Simulation summary

A C interstitial defect (Cᵢ) in Ag (Fm3̄m) (under 1 bar each of CH4 and H2, if no compound forms) was studied in DFT-r2SCAN (remark: this method missed its lab check on heats of solution), where its common logarithm of the equilibrium C-to-host atom ratio in solid solution at 100 °C equals -62.7, its common logarithm of the equilibrium C-to-host atom ratio in solid solution at 400 °C equals -32.3 and its common logarithm of the equilibrium C-to-host atom ratio in solid solution at 800 °C equals -17.9.